Computed values

At the GGA-PBEsol level, NaIn4I5 (R-3m) shows a formation energy per atom of -0.71 eV atom⁻¹.

At the GGA-PBEsol level, MgTiCl$_6$ (P$\bar{3}$) shows a formation energy per atom of -1.69 eV atom⁻¹.

According to MACE-MPA-0 (machine-learned potential), Ag$_5$PS$_4$Cl$_2$ (Amm2) has a formation energy per atom of -0.31 eV atom⁻¹.

At the rev-vdW-DF2 level, CdSiO3 (Pmma) shows a formation energy per atom of -2.10 eV atom⁻¹. When CdSiO3 (monoclinic, P21/c) is measured, the formation enthalpy is -1189 kJ/mol (298 K).

At the r²SCAN level, SrPdFeAs2 (F222) shows a formation energy per atom of -0.72 eV atom⁻¹.

At the PET-OMAD-S (machine-learned potential) level, Ca$_2$MgTl$_4$Al$_2$ (P$\bar{1}$) (P$\bar{1}$ site ordering, fraction of unlike pairs = 67%) shows a formation energy per atom of -0.17 eV atom⁻¹.

According to vdW-DF-cx, CsCl-type YSb (Pm-3m) has a formation energy per atom of -0.90 eV atom⁻¹. When YSb (NaCl type, Fm-3m) is measured, the formation enthalpy is -50 kcal/mol.

At the MACE-MPA-0 (machine-learned potential) level, Sc$_2$Rh$_4$Ag$_2$B (I4/mmm) shows a formation energy per atom of -0.55 eV atom⁻¹.